DFT results

compound & case & functional & remark & combined formation (lowest) and long-range migration energy, E_f + E_b, in the +1 charge state [eV] \\
\hline
a-In-W-O (In:W = 5:1) containing an H_i defect & sample #6 (165 atoms), Fermi level at the CBM, relative to ½H₂ & DFT-r2SCAN & a learned potential made the glass; the activation energy is too high, to judge by measurements on In-Ga-Zn oxides & 0.34 \\
interstitial H in amorphous In2O3 (in cells of 150 atoms) & sample #5 (150 atoms), Fermi level at the CBM, relative to ½H₂ & DFT-r2SCAN & a learned potential made the glass; the activation energy is too high, to judge by measurements on In-Ga-Zn oxides & -0.41 \\